Computed values

Task: estimate the HISS result for interstitial O near the interface of amorphous HfO2 on amorphous InGaZn4O7 (0.5 Å into the amorphous InGaZn4O7 from interface 1, bonded to 2 O at charge +2, bonded to 2 Hf + 1 Zn at charge -2) (remark: one site in one model; a metastable level in HSE06; the glass itself may hold the carrier; the defect moves or rebonds away from this site; its depth differs with its charge; the same calculation in HSE06 missed its lab check).
Answer: ε(+1/0) − E_VBM, a-InGaZn4O7 0.80 eV

Q: What does r2SCAN give for oxygen-vacancy–nitrogen complex near the interface of an amorphous Al2O3 film on amorphous InGaZn4O7 (2.2 Å into the amorphous InGaZn4O7 from interface 1) (remark: one site in one model; a metastable level in HSE06; the glass itself may hold the carrier; the defect moves or rebonds away from this site; includes a wider rearrangement of the stack; the same calculation in HSE06 missed its lab check)?
A: The ε(+4/+3) − E_VBM, a-InGaZn4O7 is 0.51 eV.